BeZnCd2SeTe3 (Cm) by BLYP (remark: doubtful: it includes the strain energy of another functional's geometry) -> energy relative to the composition-weighted average of BeZn3SeTe3 and BeCd3SeTe3 in their Cm forms 7.331 meV atom⁻¹
Be1 Cd1 Se1 Te3 Zn2 (Cm) by BLYP (remark: doubtful: it includes the strain energy of another functional's geometry) -> energy relative to the composition-weighted average of BeZn3SeTe3 and BeCd3SeTe3 in their Cm forms 11.58 meV atom⁻¹